DFT results

Task: estimate the r²SCAN+rVV10 with HSE06 band edges result for Co2Si (001)/Ta2O5 (100) (remark: this method failed a lab check: a barrier's change between two metals on one substrate).
Answer: Schottky barrier to the conduction band 0.475 eV and Schottky barrier to the valence band 4.21 eV

Q: What does r²SCAN+rVV10 with HSE06 band edges give for I4/mmm SrGa4(103) on P-3m1 BaMg2As2(10-11) (remark: this method failed a lab check: a barrier's change between two metals on one substrate)?
A: The Schottky barrier to the conduction band is 0.441 eV and the Schottky barrier to the valence band is 1.13 eV.

Q: What does r²SCAN with HSE06 band edges give for Os on AlGaSb2(110) (remark: this method failed a lab check: a barrier's change between two contacts on one III–V crystal; this method failed a lab check: a barrier's change between two nitrides or other such compounds on Si or Ge)?
A: The Schottky barrier to the conduction band is 0.159 eV and the Schottky barrier to the valence band is 0.689 eV.

Task: estimate the r²SCAN+rVV10 with HSE06 band edges result for the interface between Tl (0001) and YVO4 (100).
Answer: Schottky barrier to the conduction band 0.252 eV